{"compound": "Cs2UO4", "space_group": "I4/mmm", "system": "+2.25% biaxial strain in the (001) plane", "method": "r²SCAN", "remark": "doubtful: two programs disagree under PBEsol", "shortest distance from Cs to its first shell of neighbours [Å]": 3.183}